First-principles data

With HSE06 hybrid DFT, we obtain for Al on Si's site next to Ge on Si's site in 4H-SiC in P63mc (4H polytype, charge 0, spin 1/2, on the hexagonal site of Si and the hexagonal site of Si, about C1 symmetry, nucleus: Si with 4 C at 1.87 to 1.90 Å, 1.87 Å from the atom with the most spin) (remark: probably depends on the cell's size; rough, as it's sensitive to the k-mesh; the isotropic part lacks core polarization) a smallest-magnitude principal value of the ²⁹Si hyperfine tensor of 14.2 MHz, a ²⁹Si A-tensor principal component of second-largest magnitude of 22.7 MHz and a largest-magnitude principal component of A(²⁹Si) of 23.7 MHz.